Calculated properties

the aqueous cleavage of the Si-O bond of Si(CH2Cl)(CH3)2-OSiH3 (a cluster model of a silylated oxide or low-k film) by water (helped by H3PO4), 3 further explicit waters, etchant at 1 mol/L, direct path with no adduct; ωB97M-V/C-PCM//B3LYP-D4 (remark: this method missed its lab check; the change with temperature is unreliable); log10 of the per-bond transition state theory rate in s⁻¹ at 80 °C in 1 M etchant -6.3; log10 of the per-bond transition state theory rate in s⁻¹ at 160 °C in 1 M etchant -4.5
Ge–H bond oxidation in GeH(GeH₃)₂-H (germanium cluster model) by aqueous Cl₂, 3 further explicit waters, etchant at 1 mol/L, one-step oxidation; r²SCAN-D4/SMD//B3LYP-D4 (remark: this method missed its lab check; the change with temperature is unreliable; rough, as its top isn't a saddle; ωB97M-V's barriers for Ge and SiGe are far above those from measured etch rates); log10 of the per-bond transition state theory rate in s⁻¹ at 80 °C in 1 M etchant 6.7
the aqueous oxidation of the Al-As bond of AlCl2(H2O)-AsH2 (a cluster model of AlAs) by Br2, 3 further explicit waters, etchant at 1 mol/L, multistep oxidation; PBE0-D3(BJ)/SMD//B3LYP-D4 (remark: this method missed its lab check; the change with temperature is unreliable; rough, as its top isn't a saddle; the metal has fewer neighbors than in many solids, so may react far more easily than its film; the metal may hold too few waters; ωB97M-V's barriers on metals are below measured ones); log10 of the per-bond transition state theory rate in s⁻¹ at 80 °C in 1 M etchant 12.2
SiH(GeH₃)₂-GeH₃ + ClO⁻ reaction in aqueous solution (Si–Ge bond oxidation, SiGe cluster model), 3 further explicit waters, etchant at 1 mol/L, multistep oxidation; r²SCAN-D4/SMD//B3LYP-D4 (remark: this method missed its lab check; the change with temperature is unreliable; only the oxidant's O transfer was searched, and its Cl transfer may be much faster; ωB97M-V's barriers for Ge and SiGe are far above those from measured etch rates); log10 of the per-bond transition state theory rate in s⁻¹ at 80 °C in 1 M etchant 4.6
the aqueous cleavage of the In-P bond of InCl2(H2O)-PH2 (a cluster model of InP) by acid hydrolysis with H3O⁺, 3 further explicit waters, etchant at 1 mol/L, hydrolysis; PBE0-D3(BJ)/SMD//B3LYP-D4 (remark: this method missed its lab check; the change with temperature is unreliable; the metal has fewer neighbors than in many solids, so may react far more easily than its film; the metal may hold too few waters; ωB97M-V's barriers on metals are below measured ones); log10 of the per-bond transition state theory rate in s⁻¹ at 80 °C in 1 M etchant 2.7; log10 of the per-bond transition state theory rate in s⁻¹ at 160 °C in 1 M etchant 2.8
Hf-O bond cleavage in the Hf(OH)₃-OTi(OH)₃ cluster model of doped or mixed HfO₂ by H₃PO₄ in aqueous solution, 3 further explicit waters, etchant at 1 mol/L, a path on which the metal first binds the new group; ωB97M-V/C-PCM//B3LYP-D4 (remark: this method missed its lab check; the change with temperature is unreliable; the metal has fewer neighbors than in many solids, so may react far more easily than its film; the metal may hold too few waters; ωB97M-V's barriers on metals are below measured ones; forms with a further bridge, which can be much lower, were left out); log10 of the per-bond transition state theory rate in s⁻¹ at 80 °C in 1 M etchant -1.1; log10 of the per-bond transition state theory rate in s⁻¹ at 160 °C in 1 M etchant 1.1
oxidation of the In–As bond in the InAs cluster model In(OH)₂(H₂O)-AsH₂ by H₂O₂ in aqueous solution, 2 further explicit waters, etchant at 1 mol/L, multistep oxidation; LC-ωPBE-D3(BJ)/SMD//B3LYP-D4 (remark: this method missed its lab check; the change with temperature is unreliable; the metal has fewer neighbors than in many solids, so may react far more easily than its film; the metal may hold too few waters; ωB97M-V's barriers on metals are below measured ones); log10 of the per-bond transition state theory rate in s⁻¹ at 80 °C in 1 M etchant -9.9
aqueous Si(OH)₂F-OSi(OH)₃ + HF reaction (Si–O cleavage, SiO₂ cluster model), 4 further explicit waters, etchant at 1 mol/L, associative path; LC-ωPBE-D3(BJ)/SMD//B3LYP-D4 (remark: this method missed its lab check; the change with temperature is unreliable); log10 of the per-bond transition state theory rate in s⁻¹ at 80 °C in 1 M etchant 4.0
the aqueous cleavage of the Al-N bond of Al(OH)2(H2O)-NHAl(OH)2(H2O) (a cluster model of AlN) by water, 3 further explicit waters, in pure water, hydrolysis; LC-ωPBE-D3(BJ)/SMD//B3LYP-D4 (remark: this method missed its lab check; the change with temperature is unreliable; the metal has fewer neighbors than in many solids, so may react far more easily than its film; the metal may hold too few waters; ωB97M-V's barriers on metals are below measured ones; forms with a further bridge, which can be much lower, were left out); per-bond log10 TST rate (rate in s⁻¹) in water alone at T = 80 °C 3.9; per-bond log10 TST rate (rate in s⁻¹) in water alone at T = 160 °C 4.0
acid hydrolysis of the Si-O bond in Si(OH)₃-OH by aqueous H₃O⁺, 4 further explicit waters, etchant at 1 mol/L, associative path; PBE0-D3(BJ)/SMD//B3LYP-D4 (remark: this method missed its lab check; the change with temperature is unreliable; probably too high, as the hydronium must stay beside the bond); log10 of the per-bond transition state theory rate in s⁻¹ at 80 °C in 1 M etchant 1.2; log10 of the per-bond transition state theory rate in s⁻¹ at 160 °C in 1 M etchant 1.4
Ge(SiH₃)F₂-SiH₃ + HO₂⁻ reaction in aqueous solution (Ge–Si bond oxidation, SiGe cluster model), 3 further explicit waters, etchant at 1 mol/L, multistep oxidation; r²SCAN-D4/SMD//B3LYP-D4 (remark: this method missed its lab check; the change with temperature is unreliable; rough, as its top isn't a saddle; ωB97M-V's barriers for Ge and SiGe are far above those from measured etch rates); log10 of the per-bond transition state theory rate in s⁻¹ at 80 °C in 1 M etchant 4.6
wet-etch step in which water, with the help of NH₃(aq), cleaves the B-O bond of B(OH)F-OSi(OH)₃ (model cluster for borosilicate glass), 3 further explicit waters, etchant at 1 mol/L, associative path; LC-ωPBE-D3(BJ)/SMD//B3LYP-D4 (remark: this method missed its lab check; the change with temperature is unreliable); log10 of the per-bond transition state theory rate in s⁻¹ at 80 °C in 1 M etchant 4.2